Computed values

[r2SCAN+rVV10] polar orthorhombic (space group No. 29) HfO2 with Sr on 3.12% of cation sites, compensating V_O on 1.56% and uncompensated V_O on 1.56% of O sites, stress-free, one SQS (Hf31SrO62), homogeneous switching, polar layers become spacers and spacers become polar (remark: not checked against measurements): energy of the reversed state relative to the start, with the dopants left in place = 26.2 meV per formula unit, spontaneous polarization (half the charge switched along c) = 50.1 μC/cm²